Simulation summary

Within PBE+U, LiMn2N2F2 (Cm) (+0.5% biaxial strain in the (001) plane) (remark: not the ground state) is found to have a net spin moment of 1.00 μ_B/atom. Within LDA, La2MnFeO6 (R-3) (-1% uniaxial strain along [0001]) (remark: not the ground state) is found to have a net spin moment of 0.10 μ_B/atom.